Computed values

Heusler InPd2Sc; DFT (r2SCAN); phonon-limited resistivity at 300 K: 16.9 μΩ cm
TiGeSb (space group P4/nmm, no. 129); DFT (r2SCAN); phonon-limited resistivity at 300 K: 25.1 μΩ cm
AlNiSi (space group F-43m, no. 216); DFT-PBEsol; phonon-limited resistivity at 300 K: 6.5 μΩ cm
CdAu5 (space group P-62m, no. 189); DFT (r2SCAN); phonon-limited resistivity at 300 K: 5.6 μΩ cm
Sc2NS (space group R-3m, no. 166); DFT (r2SCAN); phonon-limited resistivity at 300 K: 25.8 μΩ cm
BaAu (space group Pnma); DFT-PBEsol; phonon-limited resistivity at 300 K: 45.0 μΩ cm
Be2PdNi (space group Fm-3m, no. 225); DFT (r2SCAN); phonon-limited resistivity at 300 K: 9.2 μΩ cm
NbSiSb (space group P4/nmm, no. 129); DFT-PBEsol; phonon-limited resistivity at 300 K: 18.1 μΩ cm